The point defect Ni_Cr (site 1 of 3) in TlCr5Se8 (P-1) (substituted fraction x = 1/10) was studied in r²SCAN, where its ΔE_sub equals 1.52 eV. Within DFT-LDA, the point defect As_S (5-fold site) in Ba2SiO2S2 (P2_1/m) (substituted fraction x = 1/8) (remark: doubtful: it includes the strain energy of another functional's geometry) is found to have a ΔE_sub of 3.36 eV. The point defect Sn_Ge in ordered Ge0.5Si0.5O2 (I-4) (substituted fraction x = 1/5) was studied in r²SCAN, where its ΔE_sub equals 0.99 eV. Within GGA-PBEsol, Zn substituting for Cu in Rb2CuTaSe4 (P-1) (1 in 4) (remark: doubtful: it relaxed to a cell whose proportions differ from the given one's by over 8%) is found to have a ΔE_sub of 0.99 eV. Cu substituting for Zn (site 6 of 7) in MgZn7Se2Te6 (Cm) (1 in 14) was studied in PET-OMAD-S (machine-learned potential), where its ΔE_sub equals 1.07 eV. Within r²SCAN, S substituting for Se (site 2 of 3) in SrPSe3 (P21/c) (1 in 24) is found to have a ΔE_sub of -0.28 eV. Within r²SCAN, the point defect Sb_Se in sodium diselenide (P6_3/mmc) (substituted fraction x = 1/16) is found to have a ΔE_sub of 1.76 eV. The point defect Cd_Zn (site 3 of 3) in Ti2Zn5Sn (Pbam) (substituted fraction x = 1/20) was studied in DFT-LDA (remark: doubtful: it includes the strain energy of another functional's geometry), where its ΔE_sub equals 0.44 eV.